compound & case & method & remark & log10 of the binding constant at 25 °C & standard Gibbs energy of reaction at 25 °C [kJ/mol] \\
\hline
the aqueous equilibrium [Cr(H2O)6]³⁺ + C2H3O2⁻ ⇌ [Cr(C2H3O2)(H2O)5]²⁺ + H2O & ligand, in any protonation state: acetate & ωB97M-V/SMD//B3LYP-D4 with 12 explicit outer waters & this method missed its lab check; the method's mean absolute error on like measurements is 1.8 log units & 5.5 & -31.2 \\